Calculated properties

compound & system & theory & ⁶⁹Ga quadrupolar coupling constant CQ [MHz] & Voronoi atomic spin population ρ [electrons] \\
\hline
wurtzite gallium mononitride & Si–N complex (Si(Ga)–N(i)), charge +1, spin 1/2, about Cs symmetry, nucleus: Ga with 4 N at 1.90 to 1.92 Å, 1.9 Å from the atom with the most spin, mean of 2 alike & r2SCAN on HSE06 geometries & 19.3 & -0.006 \\